Computed values

Calculations on an O atom (in C2H6HfO2; bonded to C and Hf) of the adsorbed product of the step O-H* + O-Hf(OMe)3* → (O)2Hf(OMe)2* + MeOH (earlier: Hf(OMe)4 monomer binds at O-H and loses OMe as MeOH) on (-111)-oriented monoclinic HfO2 after surface hydroxylation (2.3 × 10¹⁴ terminal and 2.3 × 10¹⁴ bridging OH groups/cm²) (coverage 0.76 per nm²) with PBEsol ΔSCF on r²SCAN+rVV10 geometries (remark: its lab check passed, but had no case like this; the product may have lower forms) yield an O 1s core ionization energy (relative to the vacuum level of the surface with no adsorbate, calibrated using one experimental peak) of 536.76 eV and a XPS chemical shift of O 1s from the substrate component of 1.41 eV.

With PBEsol ΔSCF on r²SCAN+rVV10 geometries, we obtain for an O atom (bonded to C, and to Cu of the surface; accepting an H bond from O) of intact adsorbed acetylacetone (enol) on bare Cu(111) (coverage 1.14 per nm²) (remark: its lab check passed, but had no case like this) an O 1s core-level binding energy (CLBE, Fermi-level reference, aligned to one measured peak) of 531.35 eV.

With PBEsol ΔSCF on r²SCAN+rVV10 geometries, we obtain for an O atom (in ClMoO2; bonded to Mo, and to Rh of the surface; one of 2 alike) of the adsorbed product of the step MoO2Cl2 → MoO2Cl* + Cl* on adsorbate-free Rh(111) (coverage 1.01 per nm²) (remark: its lab check passed, but had no case like this; the product may have lower forms) an O 1s core-level binding energy (CLBE, Fermi-level reference, aligned to one measured peak) of 530.12 eV.

With r²SCAN ΔSCF on r²SCAN+rVV10 geometries, we obtain for a surface O atom (bonded to Si, and to Hf of the adsorbate; 0.3 Å below the adsorbate-free surface's top heavy atom) beside the adsorbed product of the step O-Hf(NEtMe)3* + H2O → O-Hf(NEtMe)2(OH)* + HNEtMe (earlier: Hf(NEtMe)4 binds at O-H and loses NEtMe as HNEtMe) on (101)-oriented α-cristobalite SiO2 with a single-silanol surface concentration of 4.9 × 10¹⁴ cm⁻² (coverage 0.61 per nm²) (remark: its lab check passed, but had no case like this; the product may have lower forms) an O 1s core ionization energy (relative to the vacuum level of the surface with no adsorbate, calibrated using one experimental peak) of 536.40 eV, a XPS chemical shift of O 1s from the substrate component of -1.57 eV, an initial-state part of BE(O 1s) − BE(substrate O 1s) of -0.94 eV and an O 1s core-level shift from the substrate line (final-state part only) of -0.63 eV.

Calculations on a surface O atom (bonded to 2 Al, and to Hf of the adsorbate; accepting an H bond from O; 0.1 Å above the adsorbate-free surface's top heavy atom; one of 2 alike) beside the adsorbed product of the step O-H* + O-Hf(OH)3* → (O)2Hf(OH)2* + H2O (earlier: HfCl4 binds at O-H and loses Cl as HCl, then H2O replaces the grafted group's Cl with OH, releasing HCl (three times)) on hydroxylated (0001) surface of α-Al2O3 with a bridging OH density of 15.3 nm⁻² (coverage 0.73 per nm²) with HSE06 ΔSCF on r²SCAN+rVV10 geometries (remark: its lab check passed, but had no case like this; the product may have lower forms) yield an O 1s core ionization energy (relative to the vacuum level of the surface with no adsorbate, calibrated using one experimental peak) of 533.98 eV and a XPS chemical shift of O 1s from the substrate component of -0.17 eV.

With PBEsol ΔSCF on r²SCAN+rVV10 geometries, we obtain for a surface O atom (bonded to 3 Sn, and to Mo of the adsorbate; 1.5 Å below the adsorbate-free surface's top heavy atom) beside the adsorbed product of the step MoO2Cl2 → MoO2Cl* + Cl* on pristine rutile SnO2(110) (coverage 0.78 per nm²) (remark: its lab check passed, but had no case like this; the product may have lower forms) an O 1s core ionization energy (relative to the vacuum level of the surface with no adsorbate, calibrated using one experimental peak) of 537.08 eV and a XPS chemical shift of O 1s from the substrate component of 0.25 eV.

With r²SCAN ΔSCF on r²SCAN+rVV10 geometries, we obtain for an O atom (in CO; bonded to C, and to 2 W of the surface) of the adsorbed product of the step W(CO)6 → W(CO)5* + CO* on adsorbate-free W(110) (coverage 0.88 per nm²) (remark: its lab check passed, but had no case like this; the product may have lower forms) an O 1s core-level binding energy (CLBE, Fermi-level reference, aligned to one measured peak) of 531.87 eV.

With PBEsol ΔSCF on r²SCAN+rVV10 geometries, we obtain for a surface O atom (bonded to 2 H and Zr; donating an H bond to O; 0.9 Å above the adsorbate-free surface's top heavy atom) beside reacted BuPO3H2 (split into C4H10O3P (on Zr) and H (on O)) on hydroxylated (-111) surface of monoclinic ZrO2 with 4.5 bridging OH groups per nm² (coverage 0.75 per nm²) (remark: its lab check passed, but had no case like this; other products may be lower) an O 1s core ionization energy (relative to the vacuum level of the surface with no adsorbate, calibrated using one experimental peak) of 537.87 eV and a XPS chemical shift of O 1s from the substrate component of 3.04 eV.